First-principles data

compound	space group	system	method	result
CdBe3SeTe3	No. 160	pressure: 2 GPa	r2SCAN	unit cell dimension a 4.024 Å; lattice parameter c 39.87 Å; mass per unit volume 5.356 g/cm^3; average nearest-neighbor distance 2.385 Å; mean distance between the beryllium site and the 4 closest atoms 2.426 Å
W3Mo	No. 123	-	r2SCAN	unit cell dimension a 4.480 Å; lattice parameter c 3.170 Å; mass per unit volume 16.90 g/cm^3; average nearest-neighbor distance 2.744 Å
Ga4Al3As7	R3m	-	r2SCAN	unit cell dimension a 4.011 Å; lattice parameter c 68.74 Å; mass per unit volume 4.599 g/cm^3; average nearest-neighbor distance 2.455 Å
HgZnS2	No. 31	-	r2SCAN	unit cell dimension a 3.959 Å; b-axis length 8.033 Å; lattice parameter c 5.658 Å; mass per unit volume 6.093 g/cm^3; average nearest-neighbor distance 2.384 Å